DFT results

LDA gives a 2D sheet of Ga<sub>2</sub>I<sub>6</sub>Sn [R3] (4-layer slab) a conduction-band effective mass of 0.40 mₑ.
LDA predicts that SnSi3C2Ge2 [P3m1] has a DOS near E<sub>F</sub> (about ±0.4 eV) of 0.133 states/eV per atom.
HSE06 gives Cd2ZnSeTe2 [Cmc21] an a of 13.39 Å, a unit-cell parameter b of 7.660 Å, a lattice parameter c of 7.216 Å, a density ρ of 5.604 g/cm3, an average nearest-neighbor distance of 2.608 Å and a smallest interatomic separation of 2.484 Å.
r²SCAN predicts that the (100) surface of Cd3Hg2Te5 [Imm2] (4.6 Å film) has an electron affinity (EA) of 3.5 eV.